Computed values

Formula; Space group; Method; Result
Ta4GaGeC2; P-6m2, #187; DFT (r2SCAN); "number of electrons in occupied 5d states per Ta atom 3.9; normalized first moment of the occupied Ta 5d projected density of states about EF -3.67 eV; number of electrons in occupied 4s states per Ga atom 1.1; normalized first moment of the occupied Ga 4s projected density of states about EF -6.82 eV; number of electrons in occupied 4p states per Ga atom 2.2; normalized first moment of the occupied Ga 4p projected density of states about EF -3.31 eV"
NiPd5As; P4/mmm, #123; DFT (r2SCAN); "number of electrons in occupied 4p states per As atom 3.4; normalized first moment of the occupied As 4p projected density of states about EF -4.97 eV"
TiNb4Mo3; Pmmm, #47; DFT (r2SCAN); "number of electrons in occupied 3d states per Ti atom 2.8; normalized first moment of the occupied Ti 3d projected density of states about EF -1.32 eV; number of electrons in occupied 4d states per Nb atom 4.2; normalized first moment of the occupied Nb 4d projected density of states about EF -1.99 eV; number of electrons in occupied 4d states per Mo atom 5.3; normalized first moment of the occupied Mo 4d projected density of states about EF -1.99 eV"
VMn2NiP2; Pmc21, #26; DFT (r2SCAN); "number of electrons in occupied 3d states per V atom 4.1; normalized first moment of the occupied V 3d projected density of states about EF -2.12 eV; number of electrons in occupied 3d states per Mn atom 5.8; normalized first moment of the occupied Mn 3d projected density of states about EF -2.72 eV; number of electrons in occupied 3d states per Ni atom 8.8; normalized first moment of the occupied Ni 3d projected density of states about EF -2.78 eV"
BaRh2B2; I4/mmm; DFT (r2SCAN); "number of electrons in occupied 5p states per Ba atom 6.0; normalized first moment of the occupied Ba 5p projected density of states about EF -13.76 eV; number of electrons in occupied 4d states per Rh atom 8.2; normalized first moment of the occupied Rh 4d projected density of states about EF -3.51 eV; number of electrons in occupied 2p states per B atom 2.5; normalized first moment of the occupied B 2p projected density of states about EF -3.59 eV"
KPaVO4; Imma, #74; r2SCAN+U; "number of electrons in occupied 3d states per V atom 3.4; centroid of the occupied V 3d PDOS (E_VBM = 0) -0.89 eV; number of electrons in occupied 2p states per O atom 4.8; centroid of the occupied O 2p PDOS (E_VBM = 0) -4.14 eV"
Ruddlesden-Popper Sr3Cr2O7; I4/mmm; r2SCAN+U; "number of electrons in occupied 3d states per Cr atom 4.0; centroid of the occupied Cr 3d PDOS (E_VBM = 0) -3.42 eV; number of electrons in occupied 2p states per O atom 5.1; centroid of the occupied O 2p PDOS (E_VBM = 0) -2.84 eV"
Ba7Ca2; P-31m; DFT (r2SCAN); "number of electrons in occupied 5p states per Ba atom 6.0; normalized first moment of the occupied Ba 5p projected density of states about EF -14.64 eV"
Sc2MnPtC; P4/mmm, #123; DFT (r2SCAN); "number of electrons in occupied 3d states per Sc atom 1.8; normalized first moment of the occupied Sc 3d projected density of states about EF -2.53 eV; number of electrons in occupied 3d states per Mn atom 5.5; normalized first moment of the occupied Mn 3d projected density of states about EF -3.03 eV; number of electrons in occupied 5d states per Pt atom 9.1; normalized first moment of the occupied Pt 5d projected density of states about EF -3.22 eV"
LiCo8O16; P1, #1; r2SCAN+U; "number of electrons in occupied 3d states per Co atom 6.9; centroid of the occupied Co 3d PDOS (E_VBM = 0) -3.35 eV; number of electrons in occupied 2p states per O atom 4.8; centroid of the occupied O 2p PDOS (E_VBM = 0) -3.03 eV"
K2MgP2S6; P21/c, #14; r2SCAN+rVV10; "number of electrons in occupied 3p states per K atom 6.0; centroid of the occupied K 3p PDOS (E_VBM = 0) -12.80 eV; number of electrons in occupied 3p states per P atom 2.9; number of electrons in occupied 3p states per S atom 4.8; centroid of the occupied S 3p PDOS (E_VBM = 0) -1.98 eV"
MgInGaSe4; I-4, #82; r2SCAN+rVV10; "number of electrons in occupied 4p states per Se atom 4.7; centroid of the occupied Se 4p PDOS (E_VBM = 0) -1.93 eV"
BaLa2CuS5; I4/mcm; DFT (r2SCAN); "number of electrons in occupied 5p states per Ba atom 6.0; normalized first moment of the occupied Ba 5p projected density of states about EF -12.52 eV; number of electrons in occupied 5d states per La atom 1.8; number of electrons in occupied 4f states per La atom 0.2; normalized first moment of the occupied La 4f projected density of states about EF -1.60 eV; number of electrons in occupied 3d states per Cu atom 9.6"
CaOs4Si2; Cmmm, #65; DFT (r2SCAN); "number of electrons in occupied 5d states per Os atom 7.0; normalized first moment of the occupied Os 5d projected density of states about EF -3.87 eV; number of electrons in occupied 3p states per Si atom 3.2; normalized first moment of the occupied Si 3p projected density of states about EF -4.12 eV"
NiSbAsO6; P-31c; r2SCAN+U; "number of electrons in occupied 3d states per Ni atom 8.2; centroid of the occupied Ni 3d PDOS (E_VBM = 0) -2.55 eV; number of electrons in occupied 5s states per Sb atom 0.7; centroid of the occupied Sb 5s PDOS (E_VBM = 0) -8.26 eV; number of electrons in occupied 5p states per Sb atom 1.1; centroid of the occupied Sb 5p PDOS (E_VBM = 0) -4.86 eV"
RbMgZnCl5; C2/c, #15; r2SCAN+rVV10; "number of electrons in occupied 4p states per Rb atom 6.0; centroid of the occupied Rb 4p PDOS (E_VBM = 0) -8.08 eV; number of electrons in occupied 3d states per Zn atom 10; centroid of the occupied Zn 3d PDOS (E_VBM = 0) -4.80 eV; number of electrons in occupied 3p states per Cl atom 5.7; centroid of the occupied Cl 3p PDOS (E_VBM = 0) -1.23 eV"